{"formula": "α-cristobalite SiO2(101) with 4.9 single silanols per nm²", "case": "reaction Y-O-H* + Zr(NMe2)4 → Y-O-Zr(NMe2)3* + HNMe2 (next cycle's ligand exchange; following O-H* + YCp3 → O-Y(C5H5)2* + CpH and then O-Y(C5H5)2* + H2O → O-Y(C5H5)(OH)* + CpH and then O-Y(C5H5)(OH)* + H2O → O-Y(OH)2* + CpH; the grafted Y is bonded to three O and one OH of the surface), 1.63 nm² cell", "xc": "RPBE//r2SCAN+rVV10", "remark": "r2SCAN+rVV10 missed its lab check on barriers; a barrierless path may exist; a lower path may exist; a surface group had already gained or lost an atom, unlike in the equation; the starting fragment isn't quite the equation's", "ΔE‡ relative to the adsorbed reactants [eV]": 0.47, "E_TS relative to the separated reactants [eV]": 0.15, "backward activation energy from the adsorbed product complex [eV]": 0.95, "overall ΔE‡ including the desorption step (greatest rise from any state to any that follows it) [eV]": 0.47}
{"formula": "H-terminated Ge(111) (one H per surface Ge atom)", "case": "etch step (*Ge)GeBr3 → *GeBr + GeBr2(g) (GeBr2 leaving), 1.25 nm² cell", "xc": "rev-vdW-DF2//r2SCAN+rVV10", "remark": "r2SCAN+rVV10 missed its lab check on barriers", "E_a [eV]": 0.81, "effective activation energy E_a,eff (largest rise from any state to any subsequent state, desorption included) [eV]": 0.82}
{"formula": "β-Si3N4(0001) with 6.0 NH2 and 6.0 NH per nm²", "case": "etch step (*N)2(*NH)Si(OH) + H2O(g) + NH3(g) → (*N)2Si(OH)2···*NH2 + NH3(g) (H2O adding across the Si-N back bond (to *NH), with NH3 as the proton's relay), 1.50 nm² cell", "xc": "HSE06-D3(BJ)//r2SCAN+rVV10", "remark": "r2SCAN+rVV10 missed its lab check on barriers; a higher saddle may lie on the way; a lower path may exist; the saddle covers only a later part of the step", "reaction barrier measured from the adsorbed initial state [eV]": 2.75, "barrier height relative to the separated reactants [eV]": 1.83}
{"formula": "Si0.5Ge0.5(100)(2×1) with two Cl per dimer (one on each atom)", "case": "etch step (*Si)SiCl3 + *Ge-Cl → *Si-*Ge + SiCl4(g), where the two that stay were already bonded before the step (SiCl4 leaving, with a neighbour's Cl; once the site has reacted with 2 HCl), at the Si that starts bonded to Cl at 2.04, Cl at 2.04, Cl at 2.04 and Si at 2.38 Å, whose 2.38 Å bond breaks, 1.22 nm² cell", "xc": "HSE06-D3(BJ)//r2SCAN+rVV10 with a ωB97M-V cluster correction", "remark": "r2SCAN+rVV10 missed its lab check on barriers; includes the strain of a crowded layer; one random arrangement of the alloy", "E_a [eV]": 1.49}
{"formula": "clean Si(001)-2×1", "case": "reaction Si4H10(g) → Si2H5* + Si2H5* (dissociative adsorption; the two halves go to the two atoms of one dimer) at whichever two nearby dimer atoms give the lowest path (bare Si and bare Si), 2.36 nm² cell", "xc": "RPBE//r2SCAN+rVV10", "remark": "r2SCAN+rVV10 missed its lab check on barriers", "activation energy with respect to the adsorbed reactant [eV]": 0.46, "transition state energy with respect to the isolated reactants [eV]": 0.63, "reverse barrier height E_b,rev [eV]": 2.12, "overall activation energy, largest rise from any state to a later one [eV]": 0.63}
{"formula": "H-covered diamond(001)-2×1", "case": "reaction SiH3(g) + H* → SiH4(g) (abstraction by a radical) at a surface C atom, 1.01 nm² cell", "xc": "rev-vdW-DF2//r2SCAN+rVV10", "remark": "r2SCAN+rVV10 missed its lab check on barriers", "activation energy with respect to the adsorbed reactant [eV]": 0.69, "transition state energy with respect to the isolated reactants [eV]": 0.52, "backward barrier from the adsorbed products [eV]": 0.10, "E_a,overall incl. desorption (largest energy increase from any state to a later one) [eV]": 0.81}